Simulation summary

* monoclinic AgAl$_4$O$_7$ (space group C2/m): r2SCAN meta-GGA mass density 4.36 g/cm3, atomization energy per atom 5.82 eV per atom